Simulation summary

With PET-OMat-S+D3(BJ) (machine-learned potential), we obtain for AlN3Sc2 in P-3m1 (remark: without LO-TO splitting) a highest optical phonon frequency at Γ of 707 1/cm. Experimentally, F3KNi (Pm-3m) has a highest zone-centre phonon of 458 cm⁻¹ (cubic perovskite, highest of three infrared-active f1u modes, infrared absorption). With GGA-PBEsol, we obtain for cubic perovskite F3KNi (remark: doubtful; without LO-TO splitting) a highest optical phonon frequency at Γ of 463 1/cm. Calculations on BInSb2 in P-4m2 with GGA-PBE (remark: without LO-TO splitting) yield a highest optical phonon frequency at Γ of 469 1/cm. Calculations on RbSbRu2O6 in P4/mmm with SevenNet-l3i5 (machine-learned potential) (remark: without LO-TO splitting) yield a highest optical phonon frequency at Γ of 646 1/cm. As measured, unstrained O3PbTi (tetragonal, P4mm) has a highest zone-centre phonon of 794 cm⁻¹ (single crystal, A1(LO3) mode, Raman). With GGA-PBE, we obtain for tetragonal O3PbTi in P4mm (+2.4% uniaxial deformation along [100]) (remark: without LO-TO splitting) a highest optical phonon frequency at Γ of 747 1/cm. Calculations on AlInN4Sc2 in Pmm2 with GGA-PBEsol (remark: without LO-TO splitting) yield a highest optical phonon frequency at Γ of 659 1/cm. Calculations on CdO4Zn3 in Amm2 with SevenNet-l3i5+D3(BJ) (machine-learned potential) (remark: without LO-TO splitting) yield a highest optical phonon frequency at Γ of 535 1/cm. Calculations on a 2D form of NbSe2 with PET-OMat-S (machine-learned potential) (remark: without LO-TO splitting) yield a highest optical phonon frequency at Γ of 283 1/cm.